Crystal & Symmetry & Case & Theory & Remark & Result \\
\hline
CaCl$_6$KNaSr & R3, no. 146 & - & MACE-MPA-0 (machine-learned potential) & without LO-TO splitting & highest zone-center phonon 228 cm-1 \\
Al$_3$As$_6$BGa$_2$ & Cm, no. 8 & - & r2SCAN & - & hole mass (harmonic mean over directions) 0.197 m_e \\
WSnO4 & Pnna & +4.5% shear strain between [001] and [100] & PET-OMAD-S+D3(BJ) (machine-learned potential) & - & energy relative to the unstrained cell 4.181 meV/atom; shear stress 2.218 GPa \\
Nb$_8$Pt & Fmmm, no. 69 & - & GFN1-xTB (tight binding) & - & bulk modulus 109 GPa \\
Al$_4$AsBi$_6$In$_3$ & R3m, no. 160 & - & GAM & - & formation energy 0.39 eV/atom \\
ScInBr6 & Fm-3m & - & PBEsol & doubtful & mean electronic relative permittivity 4.695; long-wavelength refractive index (mean over directions) 2.167 \\
AlInPSb & P3m1, no. 156 & - & BEEF-vdW & - & formation energy -0.21 eV/atom \\
Au$_4$HfScSi$_2$ & Amm2, no. 38 & biaxially strained by -2.4% in the (001) plane & r2SCAN & - & volume 17.0 Å³/atom \\
Bi$_2$CdHf$_6$ & P$\bar{6}$2m, no. 189 & - & PBEsol & - & lowest optical phonon at the zone centre (negative if imaginary) 65.70 cm⁻¹ \\
Cl$_5$MoNa$_2$O & I4mm, no. 107 & - & HLE17 & - & magnetic moment 0.11 μB/atom \\
In$_3$LaMgPt & Pmma, no. 51 & - & r2SCAN & - & density of states within about 0.4 eV of the Fermi level 0.328 states/eV per atom \\
C$_2$Hf$_3$In$_2$Zr & P$\bar{3}$m1, no. 164 & - & PBEsol & - & computed band gap 0.00 eV \\
A15 AlNb$_3$ & - & [001] axis strained uniaxially by -0.5% & PET-MAD-S 1.6 (machine-learned potential) & - & energy relative to the unstrained cell 0.153 meV/atom; uniaxial stress, positive in tension -0.568 GPa \\
ZnGa2SnN4 & Pm & - & PET-MAD-S 1.6 (machine-learned potential) & - & formation energy -0.36 eV/atom \\
Co4ZnIn3 & P4/mmm & - & PBEsol & - & formation energy 0.09 eV/atom \\
C$_{12}$H$_{12}$S$_4$ & C2/m, no. 12 & pressurized to 4.5 GPa & HISS+SOC & - & computed band gap 2.94 eV \\